Calculated properties

Crystal & Case & Method & Remark & Result \\
\hline
the reaction Mo(N(CH3)2)4* → Mo(N(CH3)2)3* + N(CH3)2* on Si-terminated hexagonal MoSi2(10-11) & - & RPBE//rev-vdW-DF2 & the saddle has no imaginary mode on a rigid slab; further bonds break past the saddle; the reactant is unbound in this method, so this means little & forward activation barrier from the adsorbed reactant 0.03 eV \\
CHF$_{2}$(ads) → CF$_{2}$(ads) + H(ads) on the Rh(111) surface & - & r2SCAN+rVV10//rev-vdW-DF2 & the same calculation in rev-vdW-DF2 missed its lab check; the slab's lower magnetic state isn't used & forward activation barrier from the adsorbed reactant 0.29 eV \\
the reaction cyclo[CH(SiH)CHCHCHCH]* → cyclo[CH(Si)CHCHCHCH]* + H* on Si-terminated ZrSi2(021) (axes c < a < b) & - & RPBE//rev-vdW-DF2 & the barrier may be too low, as DFT didn't follow the whole path & forward activation barrier from the adsorbed reactant 0.07 eV \\
reaction Al(N(CH3)2)2(dmap)* → Al(N(CH3)2)(dmap)* + N(CH3)2* on Al/Ni-terminated NiAl(110) & dmap: 1-dimethylamino-2-propoxide & RPBE//rev-vdW-DF2 & - & forward activation barrier from the adsorbed reactant 0.61 eV; E$_{a}$,app (from the gas-phase reactant) 0.36 eV \\
SiH$_{2}$Cl(ads) → SiHCl(ads) + H(ads) on NiSi(111) with mixed Ni/Si termination & - & rev-vdW-DF2 & this method missed its lab check & forward activation barrier from the adsorbed reactant 0.47 eV \\
CH$_{3}$CHCHC(ads) → CH$_{2}$CHCHC(ads) + H(ads) on the W(110) surface & - & optB88-vdW//rev-vdW-DF2 & the same calculation in rev-vdW-DF2 missed its lab check & forward activation barrier from the adsorbed reactant 0.56 eV \\
CCN(ads) → C2(ads) + N(ads) on RhAl(110) with mixed Al/Rh termination & - & RPBE//rev-vdW-DF2 & - & forward activation barrier from the adsorbed reactant 2.42 eV \\
fragmentation of adsorbed CH$_{2}$CN into CH$_{2}$ and CN adspecies on Si-terminated NiSi$_{2}$(111) & - & RPBE//rev-vdW-DF2 & - & forward activation barrier from the adsorbed reactant 1.85 eV \\
the reaction AlH3(N(CH3)3)* → AlH2(N(CH3)3)* + H* on Al-terminated θ-CuAl2(001) precovered with 1.1 acac per nm² & 1.83 nm² cell, acac: acetylacetonate & RPBE//rev-vdW-DF2 & - & forward activation barrier from the adsorbed reactant 0.60 eV; E$_{a}$,app (from the gas-phase reactant) -0.18 eV \\
BH$_{2}$F(ads) → BH$_{2}$(ads) + F(ads) on the Ru(0001) surface & - & optB88-vdW//rev-vdW-DF2 & the same calculation in rev-vdW-DF2 missed its lab check; a bond is so stretched that an adsorbate may be little more than its pieces & forward activation barrier from the adsorbed reactant 1.32 eV \\
reaction Al(CH3CH(CH2)CH3)2(CH3)* → Al(CH3CH(CH2)CH3)2* + CH3* on Al-terminated Al3Ta(110) & - & optB88-vdW//rev-vdW-DF2 & the same calculation in rev-vdW-DF2 missed its lab check; a bond is so stretched that an adsorbate may be little more than its pieces & forward activation barrier from the adsorbed reactant 0.53 eV \\
decomposition of adsorbed CNH$_{2}$ to adsorbed NH$_{2}$ and adsorbed atomic carbon over the Ni-terminated (100) surface of δ-Ni$_{2}$Si (lattice constants b < a < c) & - & rev-vdW-DF2 & this method missed its lab check; the surface itself rearranges & forward activation barrier from the adsorbed reactant 1.32 eV \\